{"formula": "rock-salt BaO", "sg": "Fm-3m", "lab value": "density 5.992 g/cm³ (rock salt, 298 K, X-ray density), a = 5.539 Å (NaCl type, 298 K)", "xc": "PBEsol", "mass per unit volume [g/cm^3]": 6.158, "average nearest-neighbor distance [angstrom]": 2.745, "a-axis length [angstrom]": 5.489, "average nearest-neighbor distance at the 6-coordinate O site [angstrom]": 2.745}
{"formula": "zinc-blende GaSb", "case": "under uniaxial strain of +3% in the [001] direction", "lab value": "unstrained GaSb (F-43m): density 5.6137 g/cm³ (single crystal, 298 K)", "xc": "PBEsol", "mass per unit volume [g/cm^3]": 5.514, "average nearest-neighbor distance [angstrom]": 2.656, "minimum first-shell coordination distance d_min of Ga [angstrom]": 2.656, "maximum distance from Ga to its first-shell neighbors [angstrom]": 2.656, "mean lateral strain ε_lat [%]": -0.877}
{"formula": "LiTiO2", "sg": "#141", "lab value": "LiTiO2 (Fm-3m): density 3.8 g/cm³ (powder, cubic, disordered Li and Ti)", "xc": "PBEsol", "mass per unit volume [g/cm^3]": 4.242, "average nearest-neighbor distance [angstrom]": 2.015, "a-axis length [angstrom]": 4.030, "unit-cell parameter c [angstrom]": 8.370, "average nearest-neighbor distance at the 6-coordinate Ti site [angstrom]": 2.040}
{"formula": "NbMoRhAl", "sg": "P4mm", "xc": "r2SCAN", "mass per unit volume [g/cm^3]": 8.582, "average nearest-neighbor distance [angstrom]": 2.680, "a-axis length [angstrom]": 3.179, "unit-cell parameter c [angstrom]": 6.103, "average nearest-neighbor distance at the 13-coordinate Mo site [angstrom]": 2.869}
{"formula": "MgAl2O4 spinel", "case": "under uniaxial strain of -1% in the [001] direction", "lab value": "unstrained MgAl2O4 (spinel, Fd-3m): density 3.6 g/cm³ (298 K)", "xc": "PBEsol", "mass per unit volume [g/cm^3]": 3.558, "average nearest-neighbor distance [angstrom]": 1.919, "minimum first-shell coordination distance d_min of O [angstrom]": 1.915, "maximum distance from O to its first-shell neighbors [angstrom]": 1.943, "mean lateral strain ε_lat [%]": 0.370}
{"formula": "AuBiIn", "sg": "#216", "xc": "r2SCAN", "mass per unit volume [g/cm^3]": 10.82, "average nearest-neighbor distance [angstrom]": 2.961, "a-axis length [angstrom]": 6.839, "average nearest-neighbor distance at the 4-coordinate Bi site [angstrom]": 2.961}
{"formula": "CdMgSe2", "sg": "#160", "xc": "PBEsol", "mass per unit volume [g/cm^3]": 4.502, "average nearest-neighbor distance [angstrom]": 2.588, "a-axis length [angstrom]": 4.259, "unit-cell parameter c [angstrom]": 20.76, "average nearest-neighbor distance at the 4-coordinate Mg site [angstrom]": 2.578}
{"formula": "NiCoSi2", "sg": "P4/mmm", "xc": "PBEsol", "mass per unit volume [g/cm^3]": 6.775, "average nearest-neighbor distance [angstrom]": 2.393, "a-axis length [angstrom]": 2.772, "unit-cell parameter c [angstrom]": 5.543, "average nearest-neighbor distance at the 14-coordinate Ni site [angstrom]": 2.569}
{"formula": "rock-salt CaO", "sg": "#225", "case": "+1.2% equibiaxial strain in (001)", "lab value": "unstrained CaO (Fm-3m): density 3.4 g/cm³ (298 K)", "xc": "PBEsol", "mass per unit volume [g/cm^3]": 3.358, "average nearest-neighbor distance [angstrom]": 2.374, "minimum first-shell coordination distance d_min of O [angstrom]": 2.374, "maximum distance from O to its first-shell neighbors [angstrom]": 2.417, "out-of-plane strain normal to (001) [%]": -0.599}
{"formula": "B4C3", "sg": "R-3m", "xc": "PBEsol", "mass per unit volume [g/cm^3]": 3.007, "average nearest-neighbor distance [angstrom]": 1.611, "a-axis length [angstrom]": 2.702, "unit-cell parameter c [angstrom]": 20.78, "average nearest-neighbor distance at the 4-coordinate B site [angstrom]": 1.683}
{"formula": "CsLi3F4", "sg": "Pm-3m", "xc": "PBEsol", "mass per unit volume [g/cm^3]": 2.877, "average nearest-neighbor distance [angstrom]": 2.550, "a-axis length [angstrom]": 5.099, "mean separation ⟨d⟩ between lithium and its 6 closest neighbors [angstrom]": 2.550, "mean separation ⟨d⟩ between cesium and its 6 closest neighbors [angstrom]": 2.550}
{"formula": "LiRhIn2", "sg": "#225", "xc": "PBEsol", "mass per unit volume [g/cm^3]": 8.497, "average nearest-neighbor distance [angstrom]": 2.783, "a-axis length [angstrom]": 6.426, "average nearest-neighbor distance at the 8-coordinate Rh site [angstrom]": 2.783}
{"formula": "Mg3BPb", "sg": "#221", "xc": "PBEsol", "mass per unit volume [g/cm^3]": 4.864, "average nearest-neighbor distance [angstrom]": 2.507, "a-axis length [angstrom]": 4.631, "average nearest-neighbor distance at the 2-coordinate Mg site [angstrom]": 2.315}
{"formula": "β-cristobalite SiO2", "sg": "I-42d", "lab value": "a = 5.07, c = 7.17 Å (β-cristobalite); SiO2 (hexagonal): density 2650 kg/m³ (298 K)", "xc": "PBEsol", "mass per unit volume [g/cm^3]": 2.166, "average nearest-neighbor distance [angstrom]": 1.621, "a-axis length [angstrom]": 5.005, "unit-cell parameter c [angstrom]": 7.353, "minimum distance from Si to any other atom [angstrom]": 1.621}
{"formula": "β-Sn", "sg": "#141", "lab value": "density 7290 kg/m³, or 7.29 g/cm³ (β (white), 293 K), a = 5.831, c = 3.182 Å (β)", "xc": "r2SCAN", "mass per unit volume [g/cm^3]": 7.143, "average nearest-neighbor distance [angstrom]": 3.041, "a-axis length [angstrom]": 5.867, "unit-cell parameter c [angstrom]": 3.207, "minimum distance from Sn to any other atom [angstrom]": 3.041}
{"formula": "AgSn3", "sg": "I4/mmm", "xc": "PBEsol", "mass per unit volume [g/cm^3]": 8.063, "average nearest-neighbor distance [angstrom]": 3.188, "a-axis length [angstrom]": 4.721, "unit-cell parameter c [angstrom]": 8.573, "average nearest-neighbor distance at the 12-coordinate Sn site [angstrom]": 3.239}